DFT results

formula, space group, system, method, remark, result
Si(001)-(2×1) surface covered with adsorbed hydrogen, -, "band of the rock of GeH2 bonded to two Si (one mode per cell) at the reacting site before the step H* + H* → H2(g) (with one atom from each of two neighbouring top atoms that aren't dimerised (GeH-H and GeH-H); each site atom also has an outer H), 2.4 nm² cell", rev-vdW-DF2, "less sure, as it couples to atoms that were held", harmonic wavenumber 370 cm-1
α-cristobalite SiO2(101) with 4.9 single silanols per nm², -, "band of the O-H stretch of weakly hydrogen-bonded OH bonded to Si (2 modes per cell) at the reacting site after the step O-H* + SiPh(OMe)3 → O-SiPh(OMe)2* + MeOH, 1.6 nm² cell", GGA-PBEsol, such values missed their lab check in r2SCAN+rVV10; the product may have lower forms, harmonic wavenumber (intensity-weighted mean) 3570 cm-1
beta-Si3N4, P63/m, "B on Si's site next to C on Si's site, charge 0, C1 symmetry, local vibrational mode: the highest of 5, mainly a stretch of N-C", HSE06 at r2SCAN's lattice, -, harmonic wavenumber 1379 cm-1